DFT results

According to r2SCAN, an As_Ga center in monoclinic Ga2O3 (on the Ga site with 4 O neighbours at a mean 1.84 Å, net spin 0 μB at charge +2 and 1 μB at charge +1) (remark: one charge is never the lowest (negative U); from an extrapolated curve; such values missed their lab check) has an energy released on relaxing charge state +1 from the equilibrium geometry of charge state +2 to its own of 1.44 eV and a Huang-Rhys parameter for charge state +1, from the relaxed geometry of charge state +2 of 32.
According to HSE06, an O_N center in N2 O1 Si2 (Cmc21) (net spin 1 μB at charge 0 and 0 μB at charge -1, in a metastable form at charge -1) (remark: one charge is never the lowest (negative U); such values missed their lab check) has an energy released on relaxing charge state 0 from the equilibrium geometry of charge state -1 to its own of 1.46 eV, a Huang-Rhys parameter for charge state 0, from the relaxed geometry of charge state -1 of 27, an effective phonon frequency ħΩ for charge state 0 in the 0/-1 configuration coordinate diagram of 48 meV, an energy released on relaxing charge state -1 from the equilibrium geometry of charge state 0 to its own of 1.50 eV, a Huang-Rhys parameter for charge state -1, from the relaxed geometry of charge state 0 of 26 and an effective phonon frequency ħΩ for charge state -1 in the 0/-1 configuration coordinate diagram of 52 meV.
According to r2SCAN, O on N's site next to interstitial H in wurtzite GaN (P63mc) (net spin 0 μB at charge +2 and 1 μB at charge +1, in a metastable form at charge +2) (remark: one charge is never the lowest (negative U); the pair isn't bound at some charges; such values missed their lab check) has an energy released on relaxing charge state +2 from the equilibrium geometry of charge state +1 to its own of 1.01 eV, a Huang-Rhys parameter for charge state +2, from the relaxed geometry of charge state +1 of 38, an effective phonon frequency ħΩ for charge state +2 in the +2/+1 configuration coordinate diagram of 24 meV, an effective phonon frequency ħΩ for charge state +1 in the +2/+1 configuration coordinate diagram of 23 meV and a spectral width of the emission at T = 0 K (h⁺ capture, initial q = +1) of 0.42 eV.
At the r2SCAN level, Na on Ca's site in CaF2 (Fm-3m) (net spin 2 μB at charge +1 and 1 μB at charge 0) (remark: one charge would lose its carrier to a band; from an extrapolated curve; such values missed their lab check) shows an energy released on relaxing charge state +1 from the equilibrium geometry of charge state 0 to its own of 1.50 eV and a Huang-Rhys parameter for charge state +1, from the relaxed geometry of charge state 0 of 43.
According to r2SCAN, interstitial N in C (Fd-3m) (net spin 0 μB at charge +1 and 1 μB at charge 0) (remark: such values missed their lab check) has an energy released on relaxing charge state +1 from the equilibrium geometry of charge state 0 to its own of 0.11 eV, a Huang-Rhys parameter for charge state +1, from the relaxed geometry of charge state 0 of 1.4, an effective phonon frequency ħΩ for charge state +1 in the +1/0 configuration coordinate diagram of 75 meV, an energy released on relaxing charge state 0 from the equilibrium geometry of charge state +1 to its own of 0.16 eV, a Huang-Rhys parameter for charge state 0, from the relaxed geometry of charge state +1 of 1.8 and an effective phonon frequency ħΩ for charge state 0 in the +1/0 configuration coordinate diagram of 88 meV.
According to HSE06, the C_Si–V_N complex in beta-Si3N4 (on the N site with 3 Si neighbours at a mean 1.74 Å, net spin 1 μB at charge -2 and 0 μB at charge -3, in a metastable form at charge -3) (remark: the same atoms are lower as another defect; such values missed their lab check) has an energy released on relaxing charge state -2 from the equilibrium geometry of charge state -3 to its own of 0.82 eV, a Huang-Rhys parameter for charge state -2, from the relaxed geometry of charge state -3 of 14, an effective phonon frequency ħΩ for charge state -2 in the -2/-3 configuration coordinate diagram of 51 meV, an energy released on relaxing charge state -3 from the equilibrium geometry of charge state -2 to its own of 0.65 eV, a Huang-Rhys parameter for charge state -3, from the relaxed geometry of charge state -2 of 11 and an effective phonon frequency ħΩ for charge state -3 in the -2/-3 configuration coordinate diagram of 45 meV.
According to HISS, the Ca_Al–H_i complex in wurtzite AlN (net spin 1 μB at charge +1 and 0 μB at charge 0) (remark: such values missed their lab check) has an energy released on relaxing charge state +1 from the equilibrium geometry of charge state 0 to its own of 0.91 eV, a Huang-Rhys parameter for charge state +1, from the relaxed geometry of charge state 0 of 15, an effective phonon frequency ħΩ for charge state +1 in the +1/0 configuration coordinate diagram of 52 meV, an energy released on relaxing charge state 0 from the equilibrium geometry of charge state +1 to its own of 0.95 eV, a Huang-Rhys parameter for charge state 0, from the relaxed geometry of charge state +1 of 15 and an effective phonon frequency ħΩ for charge state 0 in the +1/0 configuration coordinate diagram of 55 meV.
At the HISS level, a N_O center in hexagonal La2O3 (P-3m1) (net spin 1 μB at charge +4 and 2 μB at charge +3, in a metastable form at charge +4) (remark: may be a broken-symmetry spin state; one charge is never the lowest (negative U); such values missed their lab check) shows an energy released on relaxing charge state +4 from the equilibrium geometry of charge state +3 to its own of 1.10 eV, a Huang-Rhys parameter for charge state +4, from the relaxed geometry of charge state +3 of 40, an effective phonon frequency ħΩ for charge state +4 in the +4/+3 configuration coordinate diagram of 22 meV, an energy released on relaxing charge state +3 from the equilibrium geometry of charge state +4 to its own of 1.16 eV, a Huang-Rhys parameter for charge state +3, from the relaxed geometry of charge state +4 of 41 and an effective phonon frequency ħΩ for charge state +3 in the +4/+3 configuration coordinate diagram of 23 meV.
According to HSE06, the Mg_Hf–H_i complex in baddeleyite-type HfO2 (net spin 1 μB at charge 0 and 0 μB at charge -1) (remark: one charge is never the lowest (negative U); from an extrapolated curve; such values missed their lab check) has an energy released on relaxing charge state 0 from the equilibrium geometry of charge state -1 to its own of 1.31 eV and a Huang-Rhys parameter for charge state 0, from the relaxed geometry of charge state -1 of 40.
According to HISS, the Ga_Si–S_Si complex in diamond cubic Si (net spin 0 μB at charge +1 and 1 μB at charge 0) (remark: such values missed their lab check) has an energy released on relaxing charge state +1 from the equilibrium geometry of charge state 0 to its own of 0.04 eV, a Huang-Rhys parameter for charge state +1, from the relaxed geometry of charge state 0 of 2.0, an effective phonon frequency ħΩ for charge state +1 in the +1/0 configuration coordinate diagram of 22 meV, an energy released on relaxing charge state 0 from the equilibrium geometry of charge state +1 to its own of 0.04 eV, a Huang-Rhys parameter for charge state 0, from the relaxed geometry of charge state +1 of 1.8 and an effective phonon frequency ħΩ for charge state 0 in the +1/0 configuration coordinate diagram of 21 meV.
According to DD-r²SCAN, Tc on Zn's site in wurtzite ZnO (P63mc) (net spin 2 μB at charge +3 and 1 μB at charge +2) (remark: the spin is unsure; such values missed their lab check) has an energy released on relaxing charge state +3 from the equilibrium geometry of charge state +2 to its own of 0.87 eV, a Huang-Rhys parameter for charge state +3, from the relaxed geometry of charge state +2 of 21, an effective phonon frequency ħΩ for charge state +3 in the +3/+2 configuration coordinate diagram of 37 meV, an energy released on relaxing charge state +2 from the equilibrium geometry of charge state +3 to its own of 0.91 eV, a Huang-Rhys parameter for charge state +2, from the relaxed geometry of charge state +3 of 22 and an effective phonon frequency ħΩ for charge state +2 in the +3/+2 configuration coordinate diagram of 37 meV.
At the r2SCAN level, the Be_Si–Mg_Si complex in 4H-SiC (on the quasi-cubic site of Si and the quasi-cubic site of Si, net spin 0 μB at charge -2 and 1 μB at charge -3, in a metastable form at charge -3) (remark: the spin is unsure; the pair isn't bound at some charges; such values missed their lab check) shows an energy released on relaxing charge state -2 from the equilibrium geometry of charge state -3 to its own of 0.24 eV, a Huang-Rhys parameter for charge state -2, from the relaxed geometry of charge state -3 of 3.9, an effective phonon frequency ħΩ for charge state -2 in the -2/-3 configuration coordinate diagram of 47 meV, an energy released on relaxing charge state -3 from the equilibrium geometry of charge state -2 to its own of 0.30 eV, a Huang-Rhys parameter for charge state -3, from the relaxed geometry of charge state -2 of 4.4 and an effective phonon frequency ħΩ for charge state -3 in the -2/-3 configuration coordinate diagram of 58 meV.